{"compound": "Fr₂AgInCl₆", "space_group": "Fm-3m, #225", "system": "zinc replacing indium, sublattice concentration 1/4", "method": "r2SCAN0", "remark": "doubtful", "cell spin magnetic moment [μ_B]": 1}
{"compound": "Hf2Nb2CN3", "space_group": "P4/mmm", "system": "Ti substituting for Hf (next to 6 N), 1 in 8", "method": "r2SCAN+SOC", "DOS near EF (about ±0.4 eV) [states/eV per atom]": 0.400}
{"compound": "TiTa₂W₃", "space_group": "P4/mmm, #123", "system": "hafnium replacing tantalum, sublattice concentration 1/8", "method": "HSE06 hybrid DFT", "DOS near EF (about ±0.4 eV) [states/eV per atom]": 0.922}
{"compound": "CaMnIrGe₂ (100)", "space_group": "I-4m2, #119", "system": "4.0 Å slab", "method": "v2-sregTM", "calculated band gap [eV]": 0.00}